Relaxed structures from a DFT study of the reaction Te (adatom) + As (top layer) → Te (top layer) + As (adatom) (an adatom's exchange into the top layer) on clean AlAs(110)

They can include metastable forms and reference structures, such as a clean host or a free molecule. Learned potentials proposed many of the starting structures, and made any amorphous part.

A slab (Al30As30H12Te), relaxed in r2SCAN+rVV10 with the first 24 atoms held:
73
Lattice="12.0183 0 0 0 11.331 0 0 0 22.5" pbc="T T F"
H 0 0.912 6
H 4.006 0.912 6
H 8.012 0.912 6
H 2.003 3.366 6.041
H 6.009 3.366 6.041
H 10.015 3.366 6.041
H 0 6.578 6
H 4.006 6.578 6
H 8.012 6.578 6
H 2.003 9.031 6.041
H 6.009 9.031 6.041
H 10.015 9.031 6.041
Al 0 0 7.29
Al 4.006 0 7.29
Al 8.012 0 7.29
As 2.003 4.249 7.29
As 6.009 4.249 7.29
As 10.015 4.249 7.29
Al 0 5.665 7.29
Al 4.006 5.665 7.29
Al 8.012 5.665 7.29
As 2.003 9.915 7.29
As 6.009 9.915 7.29
As 10.015 9.915 7.29
Al 10.015 2.747 9.237
As 0.005 1.34 9.315
As 4.006 1.331 9.331
As 8.007 1.34 9.315
Al 2.011 2.76 9.272
Al 6.001 2.76 9.272
As 0.01 7.026 9.309
As 4.006 7.01 9.324
As 8.002 7.026 9.309
Al 2.013 8.433 9.275
Al 5.999 8.433 9.275
Al 10.015 8.425 9.268
As 10.015 4.234 11.2
As 2.023 4.178 11.304
As 5.989 4.178 11.304
Al 0.032 5.607 11.281
Al 4.006 5.648 11.345
Al 7.98 5.607 11.281
As 2.007 9.789 11.329
As 6.005 9.789 11.329
As 10.015 9.788 11.311
Al 0.01 11.21 11.269
Al 4.006 11.231 11.313
Al 8.001 11.209 11.268
Al 10.015 2.717 13.102
As -0.001 1.343 13.206
As 8.013 1.343 13.205
As 4.006 1.351 13.301
Al 1.998 2.753 13.338
Al 6.015 2.753 13.338
As 0.007 6.997 13.33
As 8.004 6.998 13.33
As 4.006 7.095 13.39
Al 10.015 8.434 13.41
Al 1.97 8.538 13.502
Al 6.043 8.54 13.503
Al 0.163 5.142 14.859
Al 7.846 5.143 14.859
Al 4.005 5.179 14.862
Al 4.007 10.889 14.946
Al 8.222 11.161 15.108
Al 11.812 11.156 15.106
As 10.013 4.004 15.258
As 2.061 3.906 15.549
As 5.949 3.906 15.549
As 10.015 9.578 15.522
As 1.904 9.87 15.57
As 6.111 9.873 15.57
Te 10.012 1.699 16.576
